DFT results

Formula & Space group & System & Functional & Remark & Result \\
\hline
Rh_i in amorphous Si2N2O & - & charge +2 e, most stable site in each amorphous cell, cell-averaged & r²SCAN & this method missed its lab check; a learned potential made the glass; the guest binds to a flaw of the glass in some cells & d_NN of Rh 2.08 Å \\
Ta & Im-3m, No. 229 & Rh_Ta at the 71° mixed 1/2⟨111⟩ dislocation, 1/2⟨111⟩(110) slip system, dislocation line along ⟨111⟩, one defect every 8.5 Å along the dislocation & PBEsol & - & shortest interatomic distance to Rh at the core 2.52 Å; q_Löwdin(Rh) at the dislocation core 0.25 e; separation between the most favourable binding site and the centre of the dislocation core 1.5 Å; ΔV/V (Voronoi) of its most favorable site in the clean core -4.4 % \\
Nb & Im-3m & Rh on Nb's site at the 1/2⟨111⟩ screw dislocation, Burgers vector 1/2⟨111⟩, line along ⟨111⟩, one defect per 8.5 Å of line & PBEsol & - & shortest interatomic distance to Rh at the core 2.73 Å; q_Löwdin(Rh) at the dislocation core 0.21 e; separation between the most favourable binding site and the centre of the dislocation core 8.9 Å; ΔV/V (Voronoi) of its most favorable site in the clean core -0.6 % \\